Computed values

Compound & Symmetry & Theory & Electron occupation of the 3d subshell per titanium atom & Centre of gravity of the occupied Ti 3d states with respect to the Fermi energy [eV] & Electron occupation of the 5s subshell per indium atom & Centre of gravity of the occupied In 5s states with respect to the Fermi energy [eV] & Electron occupation of the 5p subshell per indium atom & Centre of gravity of the occupied In 5p states with respect to the Fermi energy [eV] \\
\hline
Ti$_3$InN & Cmcm, no. 63 & DFT-r2SCAN & 2.8 & -1.86 & 1.2 & -6.25 & 2.6 & -2.47 \\